Calculated properties

| compound | space group | case | method | remark | result |
|---|---|---|---|---|---|
| Sr2Ir3CuGa4 | P-4m2, tetragonal | point defect Ca_Sr, 25% Ca-doped | DFT (PBEsol) | - | N(E) within ~0.4 eV of E_F 0.465 states/eV per atom |
| RuPt12Pd3 | P4/mmm, tetragonal | - | DFT (r2SCAN) | - | N(E) within ~0.4 eV of E_F 1.428 states/eV per atom |
| VOCl | Pmmn, orthorhombic | freestanding sheet, thickness 1 layer | hybrid DFT (HSE06) | - | maximum local spin moment 1.879 μ_B |
| PdPtNi2Si4 | Pm, monoclinic | - | SevenNet-0 (machine-learned potential) | - | compression modulus 160 GPa |
| Na4UO5 | I4/m, tetragonal | neutral point defect V_O (5-fold site), supercell of 40 atoms | DD-r2SCANH | doubtful | calculated largest spacing between adjacent energy levels near the Fermi level 2.168 eV |
| MgHgZnS3 | P3m1, trigonal | neutral point defect V_Zn (site 2 of 2), 48-atom host supercell, chemical potentials taken from the elemental phases | DFT (PBEsol) | - | formation energy 3.82 eV |
| SrSiSO2 | P4/mmm, tetragonal | - | DFT (PBEsol) | doubtful: the cell and its end members may not have kept one structure | ΔH_mix relative to SrSiO3 (Pm-3m) and SrSiS3 (Pm-3m) 340.9 meV per atom |
| Mg2Sc2Pd5Pt7 | I-42m | - | MACE-MPA-0 (machine-learned potential) | - | cell volume per atom 16.0 Å3/atom |